Simulation summary

| compound | system | functional | remark | result |
|---|---|---|---|---|
| isolated neutral F–Al diatomic system | lowest state identified, atoms colliding head-on, vs. initial relative kinetic energy | scalar-relativistic PBE0 | not checked against measurements | closest-approach distance at 1 eV 1.196 Å; closest-approach distance at 3 eV 1.163 Å; closest-approach distance at 10 eV 1.079 Å; closest-approach distance at 30 eV 0.947 Å; closest-approach distance at 100 eV 0.744 Å; closest-approach distance at 300 eV 0.505 Å |
| isolated neutral Na–Al diatomic system | lowest state identified, atoms colliding head-on, vs. initial relative kinetic energy | scalar-relativistic LDA | not checked against measurements | closest-approach distance at 1 eV 2.021 Å; closest-approach distance at 3 eV 1.753 Å; closest-approach distance at 10 eV 1.347 Å; closest-approach distance at 30 eV 1.040 Å; closest-approach distance at 100 eV 0.784 Å; closest-approach distance at 300 eV 0.564 Å |
| isolated neutral Sc–Cr diatomic system | lowest state identified, atoms colliding head-on, vs. initial relative kinetic energy | scalar-relativistic LDA | not checked against measurements | closest-approach distance at 1000 eV 0.493 Å; closest-approach distance at 3000 eV 0.3304 Å |
| isolated neutral Ru–I diatomic system | lowest state identified, atoms colliding head-on, vs. initial relative kinetic energy | scalar-relativistic CCSD(T) | not checked against measurements | closest-approach distance at 1000 eV 0.715 Å; closest-approach distance at 3000 eV 0.516 Å |
| an isolated pair of neutral K and Cr atoms | lowest electronic state found, head-on collision, by centre-of-mass energy | scalar-relativistic PBE0 | not checked against measurements | closest-approach distance at 1 eV 2.183 Å; closest-approach distance at 3 eV 1.876 Å; closest-approach distance at 10 eV 1.530 Å; closest-approach distance at 30 eV 1.237 Å; closest-approach distance at 100 eV 0.932 Å; closest-approach distance at 300 eV 0.703 Å |
| isolated neutral La–Ta diatomic system | lowest state identified, atoms colliding head-on, vs. initial relative kinetic energy | scalar-relativistic CCSD(T) | not checked against measurements; lacks spin-orbit coupling, which matters here | closest-approach distance at 1 eV 1.948 Å; closest-approach distance at 3 eV 1.873 Å; closest-approach distance at 10 eV 1.720 Å; closest-approach distance at 30 eV 1.520 Å; closest-approach distance at 100 eV 1.255 Å; closest-approach distance at 300 eV 1.006 Å |
| isolated neutral Tc–Ru diatomic system | lowest state identified, atoms colliding head-on, vs. initial relative kinetic energy | scalar-relativistic LDA | not checked against measurements | closest-approach distance at 1000 eV 0.681 Å; closest-approach distance at 3000 eV 0.4836 Å |
| an isolated pair of neutral Sc and Br atoms | lowest electronic state found, head-on collision, by centre-of-mass energy | scalar-relativistic CCSD(T) | not checked against measurements; less sure, as one determinant describes the pair poorly | closest-approach distance at 100 eV 1.054 Å |
| isolated neutral Ga–Cs diatomic system | lowest state identified, atoms colliding head-on, vs. initial relative kinetic energy | scalar-relativistic MP2 | not checked against measurements | closest-approach distance at 1000 eV 0.659 Å; closest-approach distance at 3000 eV 0.4668 Å |
| isolated neutral Te–Xe diatomic system | lowest state identified, atoms colliding head-on, vs. initial relative kinetic energy | scalar-relativistic ωB97M-V | not checked against measurements | closest-approach distance at 1000 eV 0.750 Å; closest-approach distance at 3000 eV 0.537 Å |
| isolated neutral Na–Lu diatomic system | lowest state identified, atoms colliding head-on, vs. initial relative kinetic energy | scalar-relativistic ωB97M-V | not checked against measurements | closest-approach distance at 1000 eV 0.520 Å; closest-approach distance at 3000 eV 0.3572 Å |
| isolated neutral Ne–Ru diatomic system | lowest state identified, atoms colliding head-on, vs. initial relative kinetic energy | scalar-relativistic LDA | not checked against measurements | closest-approach distance at 1 eV 1.957 Å; closest-approach distance at 3 eV 1.678 Å; closest-approach distance at 10 eV 1.415 Å; closest-approach distance at 30 eV 1.175 Å; closest-approach distance at 100 eV 0.908 Å; closest-approach distance at 300 eV 0.680 Å |
| an isolated pair of neutral O and Y atoms | lowest electronic state found, head-on collision, by centre-of-mass energy | scalar-relativistic LDA | not checked against measurements | closest-approach distance at 1 eV 1.284 Å; closest-approach distance at 3 eV 1.252 Å; closest-approach distance at 10 eV 1.167 Å; closest-approach distance at 30 eV 1.029 Å; closest-approach distance at 100 eV 0.835 Å; closest-approach distance at 300 eV 0.641 Å |
| an isolated pair of neutral H and Zr atoms | lowest electronic state found, head-on collision, by centre-of-mass energy | scalar-relativistic CCSD(T) | not checked against measurements | closest-approach distance at 1000 eV 0.1811 Å; closest-approach distance at 3000 eV 0.0960 Å |
| isolated neutral N–As diatomic system | lowest state identified, atoms colliding head-on, vs. initial relative kinetic energy | scalar-relativistic MP2 | not checked against measurements | closest-approach distance at 1 eV 1.270 Å; closest-approach distance at 3 eV 1.234 Å; closest-approach distance at 10 eV 1.146 Å; closest-approach distance at 30 eV 1.008 Å; closest-approach distance at 100 eV 0.798 Å; closest-approach distance at 300 eV 0.580 Å |
| isolated neutral Be–Rh diatomic system | lowest state identified, atoms colliding head-on, vs. initial relative kinetic energy | scalar-relativistic MP2 | not checked against measurements | closest-approach distance at 1 eV 1.397 Å; closest-approach distance at 3 eV 1.327 Å; closest-approach distance at 10 eV 1.169 Å; closest-approach distance at 30 eV 0.976 Å; closest-approach distance at 100 eV 0.751 Å; closest-approach distance at 300 eV 0.543 Å |